According to r2SCAN ΔSCF, the Sc–Cl complex (Sc$_{\mathrm{Zr}}$–Cl$_{\mathrm{O}}$) in monoclinic zirconia (P2$_{1}$/c, No. 14) (charge +2, on the O site with 3 Zr at 2.05 to 2.16 Å, atom: O with 1 Cl at 1.73 Å, 2 Zr at 2.20 to 2.39 Å and 1 Sc at 2.34 Å, 1.7 Å from the defect) (remark: such values missed their lab check) has an oxygen 1s core-electron binding energy minus its value at the same site in the defect-free lattice of 2.23 eV, an O 1s BE shift referenced to the mean over O sites in the pristine host of 2.01 eV, an initial-state contribution to the O 1s core-level shift relative to the same site in the perfect crystal of 2.63 eV and a final-state term of the O 1s CLS (referenced to the equivalent site in the defect-free bulk) of -0.40 eV. According to rev-vdW-DF2, the band of the bend of CH bonded to two C and Ru (mixed with the C-C stretch of CH bonded to two C and Ru; the highest in wavenumber of 5 such; 3 modes per cell) at the reacting site after the step RuCp2 → C10H9Ru* + H* (RuCp2 dissociates at a C-H bond of a ring) on Ru(0001) covered by a quarter monolayer of hcp-hollow O in a (2×2) structure (supercell cross-section 1.0 nm²) (remark: not checked against measurements; the product may have lower forms) has an I$_{IR}$ per cell (E ⊥ surface) of 1.1 km/mol. According to binary-encounter-Bethe (BEB) theory on G0W0 levels//ωB97X-D3(BJ), gaseous Ga(MeCp)Me (name: methyl(methylcyclopentadienyl)gallium) (remark: not checked against measurements) has a k$_{ion}$ (Maxwellian electrons, k$_{BT}$ = 2 eV) of 1.3e-15 m³/s, a k$_{ion}$ (Maxwellian electrons, k$_{BT}$ = 3 eV) of 7.5e-15 m³/s, a k$_{ion}$ (Maxwellian electrons, k$_{BT}$ = 5 eV) of 3.8e-14 m³/s and a k$_{ion}$ (Maxwellian electrons, k$_{BT}$ = 10 eV) of 1.7e-13 m³/s. According to PBEsol on HSE06 geometries, the Na–Au complex (Na$_{\mathrm{i}}$–Au$_{\mathrm{Si}}$) in silicon (charge +1, spin 1/2, about Cs symmetry, nucleus: Si with 3 Si at 2.33 to 2.36 Å and 1 Au at 2.42 Å, with the most spin, mean of 2 alike) (remark: the ground state is unsure; the isotropic part lacks core polarization) has an isotropic ²⁹Si hyperfine parameter A$_{iso}$ of -40.4 MHz and an anisotropic ²⁹Si hyperfine constant b (A∥ = a + 2b) of -16.6 MHz. According to ωB97X-D3(BJ), gaseous Ti(NHtBu)(OMe)3⁻ (doublet, anion of: (tert-butylamido)trimethoxotitanium) has a minimum Hirshfeld spin population on a single methoxide ligand of 0.01 and a maximum Hirshfeld spin population on a single methoxide ligand of 0.04. According to RPBE//r2SCAN+rVV10, the removal of one surface atom as CuBr(g) on initially bare Cu(111), after adsorbing 18.2 Br per nm² (0.66 nm² cell) (remark: not checked against measurements; a lower structure may exist; a rebuilt layer, which a real surface needn't reach; an upper bound; r2SCAN+rVV10's magnetism here may be an artefact) has an E$_{removal}$ (easiest site found, any ligands from the surface) of 0.47 eV. According to r2SCAN on r2SCAN+rVV10 geometries, anatase TiO$_{2}$ (101) (bulk I41/amd, free-standing slab, 6 cation layers) (p(2×1), clean surfaces, 1 Al on Ti sites plus 1 H interstitial per 39 Å², dopants in the top cation layer) (remark: not checked against measurements) has a solution energy (taking up corundum and H2O and giving off rutile TiO2) of -0.282 eV per Al and a Δ(E$_{vac}$,near − E$_{vac}$,far) on doping (faces near to and far from the dopants) of -0.56 eV. According to DFT-r2SCAN, Cr$_{\mathrm{i}}$ diffusion in alpha-quartz germanium dioxide (P3$_{1}$21, No. 152) (path: the lowest for long-range travel along one line, charge +3) (remark: a rival form or path lies close; the supercell may bias an open shell's anisotropy; not checked against measurements) has a lowest principal value of the migration dipole tensor, P$_{saddle}$ − ⟨P$_{ground}$⟩ with the ground state averaged over its orientations (positive when it dilates the lattice) of -1.0 eV, a second-largest eigenvalue of the migration dipole tensor P$_{sad}$ − ⟨P$_{gs}$⟩, ground state averaged over its orientations, positive sign for dilation of 0.9 eV and a largest principal value of the saddle-point elastic dipole tensor relative to the orientationally averaged ground-state dipole tensor (positive for lattice expansion) of 2.5 eV. According to PBE0-D3(BJ)//ωB97X-D3(BJ), the reactant complex of the gas-phase ligand exchange Ru(MeCp)2 + AlCl3 → Ru(MeCp)Cl + Al(MeCp)Cl2 (multiplicity: singlet) (remark: not checked against measurements) has a ΔH_298 with respect to the isolated reactants of -73.7 kJ/mol. According to optB88-vdW//rev-vdW-DF2, CH$_{3}$C(CH)OH* → CH$_{3}$C(CH)O* + H* on the Al-terminated NiAl(100) surface (remark: not checked against measurements) has a ΔE$_{r}$ (each adsorbed species calculated separately) of -1.71 eV. At the DFT-PBEsol level, Rh_2 supported on α-cristobalite SiO$_{2}$(101) at a surface NH$_{2}$ coverage of 4.9 nm⁻² (unreacted adsorbed state) (remark: the same calculation in r2SCAN+rVV10 missed its lab check; may include a change of the surface itself; an atom lies within the surface; the surface is metastable, as it has a lower form) shows an energy difference between heaped or upright and flat-lying structures (former minus latter) of 1.55 eV. At the DFT-HSE06 level, interstitial-type F defect near the boundary of non-crystalline Al$_{2}$O$_{3}$ on non-crystalline InGaZnO$_{4}$ (on the a-Al$_{2}$O$_{3}$ side, 0.2 Å from interface 1, bonds to Al: 2 at charge +1, 3 at charge -1) (remark: one site in one model; a metastable level; the glass itself may hold the carrier; includes a wider rearrangement of the stack; this method missed its lab check) shows a (0/-1) charge transition level above the VBM of amorphous InGaZnO$_{4}$ of 0.79 eV, an energy from the 0/-1 transition level up to the amorphous InGaZnO$_{4}$ CBM of 1.83 eV, a (0/-1) charge transition level above the VBM of amorphous Al$_{2}$O$_{3}$ of 0.41 eV and an energy from the 0/-1 transition level up to the amorphous Al$_{2}$O$_{3}$ CBM of 5.03 eV. At the DD-r2SCAN level, the vacancy–N complex (V$_{\mathrm{O}}$–N$_{\mathrm{O}}$) in α-alumina (net spin moment: 1 μB for charge +2, 0 μB for charge +1, metastable defect configuration for charge +2) (remark: such barriers missed their lab check, and real ones can be far lower) shows an E$_{b}$,p (classical, CC diagram, q = +1 before capture) of 0.27 eV and a Marcus activation energy for hole capture by the defect in charge state +1 of 0.23 eV. According to r2SCAN with half a core hole, the mean spectrum of 8 random O atoms in In-Ga-Zn oxide (amorphous, 2:1:3 metal atomic ratio) (quenched, defect-free, sample ID 1, 1 eV broadening applied, energy calibrant: measured ZnO peak) (remark: not checked against measurements; a learned potential made the glass) has an O K-edge absorption cross section at the 1st of 2 peaks of 1.02 Mb and an oxygen K-edge photoabsorption cross section at peak 2 of 2 of 0.88 Mb. At the HISS level, substitutional W on an Ga site with added H near the amorphous SiO$_{2}$/amorphous InGaZnO$_{4}$ interface (within non-crystalline InGaZnO$_{4}$, 0.3 Å from interface no. 1) (remark: one site in one model; the passivant doesn't stay bonded at the defect; its depth differs with its charge; not checked against measurements) shows a binding energy E$_{b}$ referenced to an isolated H atom, positive for a bound state, with the defect charge unchanged at +3 of 3.97 eV, a binding energy E$_{b}$ referenced to an isolated H atom, positive for a bound state, with the defect charge unchanged at +2 of 3.65 eV and a binding energy of H relative to a free H atom (positive if bound), Fermi level at the CBM of amorphous InGaZnO$_{4}$ of 2.88 eV. At the HSE06 ΔSCF on r2SCAN geometries level, a substitutional Be impurity at the Hf site (Be$_{\mathrm{Hf}}$) in monoclinic hafnium oxide (P2$_{1}$/c, No. 14) (charge 0, atom: Be with 3 O at 1.54 to 1.62 Å and 1 Hf at 2.78 Å, part of the defect) (remark: such values missed their lab check, which had only other elements; metastable, as the same atoms form a lower defect) shows a Be 1s BE shift referenced to the beryllium-on-hafnium defect with charge -2 of 0.90 eV. At the DLPNO-CCSD(T)/CBS//B3LYP-D4 plus ωB97M-V/SMD solvation level, the aqueous cleavage of the Si-C bond of SiF$_{3}$-CH$_{2}$OH (a cluster model of a low-k film, as made or after a plasma) by HF$_{2}$⁻ (with 3 extra explicit water molecules and 1 M etchant, via an associative route) (remark: this method missed its lab check; no saddle was found, so a constrained structure stands in for it; in ωB97M-V/SMD it lies below a neighboring minimum, so is no barrier from that side) shows a first transition-state free energy referenced to the reactants at infinite separation (silicon–fluorine bond formation, 25 °C) of 24.3 kJ/mol. According to DFT-r2SCAN, a Ga dangling bond (backed by three N) near the interface of Al2O3 on Al0.25Ga0.75N(0001) (0.9 Å into the Al0.25Ga0.75N from interface 1, the Ga face, (0001), of Al0.25Ga0.75N against Al2O3, total charge 0, reaction: Ga-H → bare Ga + H on a nearby anion) (remark: one path at one site in one model; only H's modes are counted; not checked against measurements) has a forward-barrier shift from zero-point motion with hydrogen of -0.045 eV, a zero-point energy contribution to the forward reaction barrier for deuterium of -0.032 eV, a ΔZPE of the reverse barrier with hydrogen of -0.130 eV, a zero-point vibrational energy correction to the reverse activation barrier, deuterium isotope of -0.092 eV, a zero-point energy contribution to ΔE of reaction, with hydrogen of 0.085 eV and a reaction ZPE change, products minus reactants, with D of 0.060 eV. According to ωB97M-V/C-PCM//B3LYP-D4, F⁻ attack on a Zr(OH)$_{2}$F-OZr(OH)$_{3}$ cluster representing ZrO$_{2}$ with Zr–O bond rupture in aqueous medium (3 added explicit waters, c(etchant) = 1 mol/L, via initial addition of the new group to the metal) (remark: this method missed its lab check; includes the metal's uptake of water; the metal may hold too few waters; forms with a further bridge, which can be much lower, were left out) has a complexation free energy at 25 °C (reactant complex minus separated reactants) of -95.4 kJ/mol and a first transition-state free energy referenced to the reactants at infinite separation (zirconium–fluorine bond formation, 25 °C) of -95.3 kJ/mol. According to rev-vdW-DF2, NH$_{2}$NH* on PhEt-covered Mo(321) (1.2 PhEt nm⁻²) (1.67 nm² cell, PhEt: ethylbenzene) has a net Bader charge of the adsorbate of -0.55 e, a ΔΦ (after minus before adsorption) of -0.27 eV and a largest harmonic frequency of the adsorbed species of 3332 cm⁻¹. At the binary-encounter-Bethe (BEB) theory on G0W0 levels//ωB97X-D3(BJ) level, gaseous ZnH(OH) (name: hydrido(hydroxo)zinc) (remark: not checked against measurements) shows a total electron-impact ionization cross section at 12 eV of 0.0934 Å², a total electron-impact ionization cross section at 15 eV of 0.671 Å², a total electron-impact ionization cross section at 20 eV of 1.71 Å², a total electron-impact ionization cross section at 30 eV of 3.29 Å², a total electron-impact ionization cross section at 50 eV of 4.81 Å² and a total electron-impact ionization cross section at 70 eV of 5.34 Å². According to RPBE on r2SCAN geometries, Ag migration by the vacancy mechanism in TiSi (Pnma) (on Ti's site, paired with a vacancy of Ti, axes b < c < a) (remark: not checked against measurements) has an E$_{b}$(solute–vacancy), with E$_{b}$ > 0 for attraction of 0.34 eV. At the binary-encounter-Bethe (BEB) theory on G0W0 levels//ωB97X-D3(BJ) level, gaseous Me2CO (name: acetone) (remark: not checked against measurements) shows a total electron-impact ionization cross section at 10 eV of 0.00398 Å², a total electron-impact ionization cross section at 12 eV of 0.181 Å², a total electron-impact ionization cross section at 15 eV of 0.687 Å², a total electron-impact ionization cross section at 20 eV of 2.61 Å², a total electron-impact ionization cross section at 30 eV of 5.74 Å² and a total electron-impact ionization cross section at 50 eV of 8.55 Å². According to DFT-PBEsol, a 4-atom Au cluster on W(110), with half a layer of O in threefold hollows (2×1) (unreacted with the surface) (remark: the same calculation in r2SCAN+rVV10 missed its lab check; a larger cell may hold a lower, longer shape; the flat form isn't level) has an energy difference between heaped or upright and flat-lying structures (former minus latter) of -1.48 eV.